Calculated properties

A P substitutional on As in Th3P4-type Pa₃As₄ (1-in-16 replacement) was studied in PET-OMat-S (machine-learned potential), where its ΔE_sub equals -0.4 eV.